DFT results

Q: What does r2SCAN+rVV10 give for germanium (100)-(2×1) with a single hydrogen on each dimer atom, after 0.8 H per nm² are replaced by fluorine (A = 1.28 nm² per surface cell) (remark: this method missed its lab check on level shifts)?
A: The shift of the vacuum level from the unmodified surface, relative to the potential deep in the slab is 0.30 eV.

Q: What does rev-vdW-DF2//r2SCAN+rVV10 give for AlN(0001) with a 3:4 F:top-layer Al ratio, after substitution of 1.0 N nm⁻² by 3 F apiece (A = 1.00 nm² per surface cell) (remark: a rebuilt layer, which a real surface needn't reach; the polar slab has an unscreened field)?
A: The shift of the vacuum level from the unmodified surface, relative to the potential deep in the slab is 0.46 eV.

Task: estimate the rev-vdW-DF2//r2SCAN+rVV10 result for clean anatase TiO2(001) with 0.8 O/nm² exchanged for S (A = 1.28 nm² per surface cell) (remark: the starting surface has a lower form).
Answer: shift of the vacuum level from the unmodified surface, relative to the potential deep in the slab 0.30 eV

Task: estimate the HSE06//r2SCAN+rVV10 result for 4H-SiC(0001):H (1 ML H on the top Si layer) after substitution of 6.1 H nm⁻² by Cl (A = 0.98 nm² per surface cell) (remark: on the hexagonally stacked one of this polytype's two terraces; r2SCAN+rVV10 missed its lab check on level shifts).
Answer: shift of the vacuum level from the unmodified surface, relative to the potential deep in the slab 0.71 eV

Q: What does rev-vdW-DF2//r2SCAN+rVV10 give for initially clean amorphous Al2O3 with 7.2 O atoms per nm² replaced by S (A = 1.11 nm² per surface cell) (remark: a rebuilt layer, which a real surface needn't reach; one patch of a glass that a learned potential made)?
A: The shift of the vacuum level from the unmodified surface, relative to the potential deep in the slab is 0.96 eV.

Q: What does r2SCAN+rVV10 give for bare SrO-terminated tetragonal SrTiO3(001) after adsorption of 14.9 HF per nm² (A = 1.21 nm² per surface cell) (remark: a rebuilt layer, which a real surface needn't reach)?
A: The shift of the vacuum level from the unmodified surface, relative to the potential deep in the slab is 3.10 eV.

Task: estimate the r2SCAN+rVV10 result for I/Si(111), coverage 3.9 I nm⁻², adsorbed on the clean 2×2 adatom/rest-atom reconstruction (A = 1.53 nm² per surface cell) (remark: a rebuilt layer, which a real surface needn't reach; this method missed its lab check on level shifts).
Answer: shift of the vacuum level from the unmodified surface, relative to the potential deep in the slab 0.24 eV

Q: What does RPBE//r2SCAN+rVV10 give for a reorganized amorphous Ta2O5 surface with OH termination after HCl adsorption to a coverage of 3.1 nm⁻² (A = 1.27 nm² per surface cell) (remark: one patch of a glass that a learned potential made; the starting surface has a lower form)?
A: The shift of the vacuum level from the unmodified surface, relative to the potential deep in the slab is 1.14 eV.

Task: estimate the r2SCAN+rVV10 result for initially adsorbate-free p(2×2) buckled-dimer Si0.5Ge0.5(100), bearing 9.8 adsorbed Br atoms per nm² (A = 1.23 nm² per surface cell) (remark: a rebuilt layer, which a real surface needn't reach; one random arrangement of the alloy; this method missed its lab check on level shifts).
Answer: shift of the vacuum level from the unmodified surface, relative to the potential deep in the slab 0.38 eV

Q: What does r2SCAN+rVV10 give for initially clean GaN(10-10) after adsorption of 18.3 H atoms per nm² (A = 0.99 nm² per surface cell) (remark: a rebuilt layer, which a real surface needn't reach)?
A: The shift of the vacuum level from the unmodified surface, relative to the potential deep in the slab is 0.59 eV.

Task: estimate the RPBE//r2SCAN+rVV10 result for initially clean, siloxane-terminated α-quartz SiO2(0001) with 3.5 O/nm² replaced by F (2 F per O) (A = 1.44 nm² per surface cell) (remark: a rebuilt layer, which a real surface needn't reach).
Answer: shift of the vacuum level from the unmodified surface, relative to the potential deep in the slab 0.50 eV

Q: What does rev-vdW-DF2//r2SCAN+rVV10 give for initially bare rutile SnO2(110), after replacing 7.0 O per nm² by S (1.29 nm² cell) (remark: sensitive to the slab's thickness)?
A: The shift of the vacuum level from the unmodified surface, relative to the potential deep in the slab is -0.56 eV.

Task: estimate the rev-vdW-DF2//r2SCAN+rVV10 result for Cl-substituted m-WO3(001), initially bare, with 5.5 O per nm² removed and 2 Cl added for each (A = 1.08 nm² per surface cell) (remark: a rebuilt layer, which a real surface needn't reach).
Answer: shift of the vacuum level from the unmodified surface, relative to the potential deep in the slab 0.10 eV

Task: estimate the rev-vdW-DF2//r2SCAN+rVV10 result for initially bare diamond(100), with symmetric dimers (2×1), after adsorbing 7.9 HF per nm² (A = 1.01 nm² per surface cell) (remark: r2SCAN+rVV10 missed its lab check on level shifts; r2SCAN+rVV10's magnetism here may be an artefact).
Answer: shift of the vacuum level from the unmodified surface, relative to the potential deep in the slab -0.37 eV

Task: estimate the rev-vdW-DF2//r2SCAN+rVV10 result for initially bare a-HfO2 with 15.1 HF adsorbed per nm² (A = 1.20 nm² per surface cell) (remark: a rebuilt layer, which a real surface needn't reach; one patch of a glass that a learned potential made).
Answer: shift of the vacuum level from the unmodified surface, relative to the potential deep in the slab 0.06 eV

Task: estimate the RPBE//r2SCAN+rVV10 result for a rearranged form of bare β-Si3N4(0001), after adsorbing 1.3 HF per nm² (1.50 nm² cell).
Answer: shift of the vacuum level from the unmodified surface, relative to the potential deep in the slab -0.38 eV